| Formula | Space group | System | Theory | Remark | Result |
|---|---|---|---|---|---|
| N2H4 on hydroxylated monoclinic HfO2(001) with 7.6 bridging OH per nm² | - | coverage 0.95 per nm², intact | HSE06-D3//r²SCAN+rVV10 | not checked against measurements | adsorbate binding energy Eb (more negative = stronger binding) -1.36 eV |
| W(110) with half a monolayer of O adsorbed at three-fold hollows in a (2×1) pattern | - | surface W atom (bonded to 2 O and 10 W, and to Cl of the adsorbate; 1.1 Å below the adsorbate-free surface's top heavy atom) beside reacted HfCl4 (split into Cl3Hf (on O and W) and Cl (on W)), coverage 0.88 per nm² | r²SCAN ΔSCF on r²SCAN+rVV10 geometries | its lab check passed, but had no case like this; other products may be lower | W 4f7/2 core-level binding energy relative to EF (calibrated against one experimental peak) 31.98 eV; XPS chemical shift of W 4f7/2 from the substrate component 0.59 eV; initial-state contribution to the substrate-referenced tungsten 4f7/2 binding-energy shift 0.73 eV; final-state contribution to the W 4f7/2 core-level shift relative to the substrate peak -0.14 eV |
| one P atom on free-standing monolayer h-BN with a single B vacancy whose 3 rim atoms are replaced by O | - | - | transition-state theory on r²SCAN+rVV10 | not checked against measurements; bonds of the sheet break open; the atom probably desorbs more easily than it passes; assumes that the spin changes freely; rough, by a factor of ten or more; no tunnelling | lg(k_cross/s⁻¹) for the barrier through the sheet (from the landing site, 25 °C) -29.3; log10(A / s⁻¹) for passage through the sheet from the landing site at 25 °C 10.1; lg(k_cross/s⁻¹) for the barrier through the sheet (from the landing site, 400 °C) -7.2; log10(A / s⁻¹) for passage through the sheet from the landing site at 400 °C 10.2 |
| α-cristobalite SiO2(101) surface with 4.9 single silanol groups per nm² | - | band of the rock of CH3 bonded to Si (mixed with the antisymmetric Si-C stretch of CH3 bonded to Si; the 2nd highest in wavenumber of 3 such; 2 modes per cell) at the reacting site before the step O-SiMe3* + Si2Cl6 → O-Si(SiCl3)Cl2* + SiMe3Cl (earlier: SiMe3(NMe2) binds at O-H and loses NMe2 as HNMe2; SiCl3 = trichlorosilyl), 1.6 nm² cell | r²SCAN+rVV10 | such values missed their lab check in r2SCAN+rVV10 | position of the band's lowest-lying mode in the harmonic approximation 758 cm^-1; harmonic frequency ω of the band's highest-frequency mode 768 cm^-1 |
| hydroxylated anatase TiO2(001) slab with 4.7 terminally bound OH per nm² of surface | - | Si atom (in Cl5Si2; bonded to 3 Cl and Si) of the adsorbed product of the step O-H* + Si2Cl6 → O-Si(SiCl3)Cl2* + HCl (SiCl3 = trichlorosilyl), coverage 0.78 per nm² | r²SCAN on r²SCAN+rVV10 geometries | the real surface's full reconstruction is left out; the product may have lower forms | Bader effective charge of silicon in the ground state 2.12 e; Bader charge on core-ionised Si, counting the hole's positive charge 1.37 e; Bader electrons gained by the adsorbate upon core-hole creation (overestimates the charge transfer) 0.10 |
| Ru2Al3 | I4/mmm | V_Al–Ar complex, the lowest of the inequivalent Al sites | r²SCAN | not checked against measurements; the small cell strains the interstitial, raising its energy | log10 of the vacancy concentration per host atom required to trap 50% of the Ar at 100 °C -74.1; log10 of the vacancy concentration per host atom required to trap 50% of the Ar at 400 °C -41.4; log10 of the vacancy concentration per host atom required to trap 50% of the Ar at 800 °C -26.3 |
| oxidation of the Ge–H bond in the germanium cluster model Ge(GeH3)3-H by ClO⁻ in water | - | 3 further explicit waters, etchant at 1 mol/L, one-step oxidation | ωB97M-V/SMD//B3LYP-D4 | this method missed its lab check | electronic energy of the pre-reaction complex with respect to the separated reactants -28.5 kJ/mol; electronic energy of the transition state relative to the separated reactants (Ge-O forms, H-O forms, Ge-H breaks and O-Cl breaks) 65.5 kJ/mol; electronic energy of the product complex relative to the isolated reactants -386.2 kJ/mol |
| clean Co(0001) | - | S atom (in F2S; bonded to 2 F, and to 3 Co of the surface) of reacted SF4 (split into F2S (on Co) and 2 × F (on Co)), coverage 1.19 per nm² | PBEsol ΔSCF on r²SCAN+rVV10 geometries | its lab check passed, but had no case like this; other products may be lower | S 2p3/2 core-level binding energy relative to EF (calibrated against one experimental peak) 164.64 eV |
| Pt | Fm-3m | interstitial Br, most stable site, Br next to 4 Pt, Br taken from HBr with release of H2 | PBEsol on rescaled r²SCAN geometries | not checked against measurements; run without spin, though r2SCAN would give the crystal moments; the small cell strains the interstitial, raising its energy | energy of solution ΔE_sol (ZPE not included) 7.41 eV; energy of solution corrected for zero-point vibrations using r2SCAN frequencies 7.43 eV |
| an interstitial N2 molecule in amorphous In-Ga-Zn oxide (In:Ga:Zn = 2:2:1) | - | - | HISS | a learned potential made the glass; not checked against measurements; a lower hop is often missed; one hop doesn't show how mobile it is; the sites that gave a value needn't be typical | site-to-site standard deviation of the lowest activation energy for a single N2 hop (sites beside voids, charge 0) 0.59 eV |
| diamond (C) | - | Al on a lattice site paired with Be on a lattice site, in its lowest form at each charge | HSE06 | - | lowest diagonal component of the elastic dipole tensor in its principal axes, for charge state +1 and a Fermi level at the valence band edge (positive if it swells the crystal) 11.6 eV; middle of the three eigenvalues of the elastic dipole P, charge state q = +1, Fermi level pinned at the VBM, P > 0 for expansion 35.0 eV; largest principal value of the elastic dipole tensor in charge state +1 with the Fermi level at the VBM (positive for lattice expansion) 35.0 eV |
| amorphous In-Ga-Zn oxide (In:Ga:Zn = 2:3:1) | - | In atom (bonded to 4 O; to 5 O without the defect; 2.75 Å from the defect) at an O vacancy holding one H (charge +1; as H on metal; the missing O was bonded to 2 In and 2 Ga; nearest metals Ga at 1.9 Å, In at 2.3 Å, Ga at 2.5 Å, In at 2.8 Å and Ga at 3.6 Å) | r²SCAN | such values missed their lab check, which had only other elements; a learned potential made the glass | nuclear quadrupole interaction constant C_Q(¹¹⁵In) 207 MHz; electric field gradient asymmetry parameter 0.55 |
| gaseous Cr(CO)3(OH2) | - | name: aquatricarbonylchromium | ωB97M-V//ωB97X-D3(BJ) | not checked against measurements; a ground state's spin is unsure | adiabatic IE 5.59 eV |
| MgAl2O4 spinel | - | Ta atom occupying a Mg lattice site | HSE06 | a charge may not be stable | lowest value of q among the stable charge states -2 e |
| Co(CH2CHCH2)(CO)3 adsorbed on the Si-precovered (14.1 nm⁻²), Co/Si-terminated (100) surface of CoSi | - | 1.56 nm² cell | RPBE//rev-vdW-DF2 | the same calculation in rev-vdW-DF2 missed its lab check on clean surfaces; the surface itself rearranges | adsorption energy ΔE_ads (exothermic negative) 0.49 eV |
| planar-constrained hexagonal h-GaN with 4.17% of the cations replaced by Sr and 4.17% by Si | - | stress-free, one quasi-random Ga44Sr2Si2N48 cell | HSE06 on r²SCAN+rVV10 geometries | not checked against measurements | ΔEv relative to wurtzite (anion alignment) 0.28 eV; conduction-band offset relative to the wurtzite phase, aligned at the anions -0.11 eV |